1. magnesium aluminate spinel, silicon incorporated on the oxygen sublattice (Si_O): DD-RSH-CAM (remark: this charge state isn't settled) minimum Si–Al interatomic distance in charge state +1 2.46 angstrom, silicon displacement from the lattice site in the +1 charge state 0.66 angstrom, minimum Si–Mg interatomic distance in charge state 0 2.35 angstrom, silicon displacement from the lattice site in the 0 charge state 0.59 angstrom, minimum Si–Al interatomic distance in charge state -1 2.30 angstrom, silicon displacement from the lattice site in the -1 charge state 0.52 angstrom